Simulation summary

* tantalum trialuminide [I4/mmm], (110) cleavage, D0₂₂, cleaved between planes 1.36 Å apart, Al-terminated on one face and Ta+Al-terminated on the other: RPBE on rescaled r2SCAN geometries (remark: not checked against measurements) relaxed cleavage energy (sum over both faces, 1×1 cell) 3.57 J m⁻²
* VC [Fm-3m], cleavage on the (110) plane, cut between atomic planes 1.47 Å apart, with V and C outermost on both sides: r2SCAN+rVV10 on r2SCAN geometries (remark: not checked against measurements; r2SCAN probably overstates the clean faces' magnetism; the slab has begun to turn into another phase) relaxed cleavage energy (sum over both faces, 1×1 cell) 7.15 J m⁻², unrelaxed work of separation (both surfaces combined) 8.15 J m⁻²
* molybdenum [Im-3m], decohesion at a (100) layer of lead atoms substituting for molybdenum, 2.52 Pb atoms/nm² (1 per 4 primitive surface cells), charge-neutral supercell, cleaved between atomic layers 1.58 Å apart: r2SCAN (remark: not checked against measurements; r2SCAN probably overstates the clean faces' magnetism) relaxed work of separation W_sep (both surfaces combined) 5.09 J m⁻²
* lithium tantalate [R3c], (10-11) cleavage, LiNbO3 structure type, stepped cleavage, lateral supercell 5.47 by 9.09 Å with 86° between its edges: HSE06 on r2SCAN geometries (remark: not checked against measurements; may depend on the slab's thickness; the slab may have begun to change phase, so it may depend on the thickness) relaxed W_sep (two-surface total, lowest-energy r2SCAN geometry found) 2.48 J m⁻²
* Pt2Si [I4/mmm], cleavage on the (001) plane, with a stepped cut in a cell of 5.58 × 5.58 Å: r2SCAN (remark: not checked against measurements) relaxed W_sep (two-surface total, lowest-energy r2SCAN geometry found) 3.07 J m⁻²
* cadmium sulfide [F-43m], (111) cleavage, stepped fracture surface, in-plane cell vectors of 8.31 and 8.31 Å at 60° to each other: r2SCAN (remark: not checked against measurements; may depend on the slab's thickness) relaxed W_sep (two-surface total, lowest-energy r2SCAN geometry found) 1.213 J m⁻²
* hafnium disilicide [Cmcm], (100) cleavage, C49 structure, axes c < a < b, cut through an atomic plane whose atoms are split between the two faces, 1 Hf + 1 Si per cell outermost on one face and 1 Hf + 3 Si per cell on the other: RPBE on rescaled r2SCAN geometries (remark: not checked against measurements; may be of another magnetic state) relaxed cleavage energy (sum over both faces, 1×1 cell) 3.28 J m⁻²
* rhodium [Fm-3m], decohesion at a (111) layer of iron atoms substituting for rhodium, 4.0 Fe atoms/nm² (1 per 4 primitive surface cells), charge-neutral supercell, cleaved between atomic layers 2.19 Å apart: PBEsol on rescaled r2SCAN geometries (remark: not checked against measurements) relaxed work of separation W_sep (both surfaces combined) 4.91 J m⁻²
* copper [Fm-3m], decohesion at a (111) layer of tin atoms substituting for copper, Γ_Sn = 18.09 nm⁻² (1 per primitive 2D cell), cell charge q = 0, cleaved between atomic planes spaced by 2.06 Å: PBEsol on rescaled r2SCAN geometries (remark: not checked against measurements) relaxed work of separation W_sep (both surfaces combined) 1.486 J m⁻²
* calcium oxide [Fm-3m], (110) cleavage, stepped cut, 4.79 × 6.78 Å cell: PBEsol on rescaled r2SCAN geometries (remark: not checked against measurements) relaxed W_sep (two-surface total, lowest-energy r2SCAN geometry found) 2.35 J m⁻²
* zirconia [P4_2/nmc], (001) cleavage, tetragonal structure, cut between atomic planes 0.56 Å apart, O-terminated on both sides, reconstructed in a 3.60 × 7.20 Å cell: r2SCAN+rVV10 on r2SCAN geometries (remark: not checked against measurements) relaxed W_sep (two-surface total, lowest-energy r2SCAN geometry found) 3.26 J m⁻²
* lead telluride [Fm-3m], (111) cleavage, interlayer spacing 1.89 Å at the cut, Te termination on one face and Pb on the other: HSE06 on r2SCAN geometries (remark: not checked against measurements; may depend on the slab's thickness) relaxed cleavage energy (sum over both faces, 1×1 cell) 1.455 J m⁻²